DFT results

Formula, Symmetry, System, Method, Result, expt.
AGS, P-4m2, constrained to the AgGaSe2 lattice, PET-OMat-S (machine-learned potential), single-crystal elastic constant C44 19.23 GPa; ν_VRH 0.202; longitudinal sound velocity vl (polycrystalline) 3.629 km/s; transverse wave speed cT in a polycrystalline solid 2.217 km/s; Debye temperature ΘD from the average sound velocity 246.7 K, "unstrained AgGaS2 (I-42d): Poisson's ratio = 0.37, Debye temperature = 255 K (T → 0 K)"
HfZrNi2Au2Al2, P3m1, -, DFT-r2SCAN, density of states within about 0.2 eV of the Fermi energy 0.452 states/eV per atom, -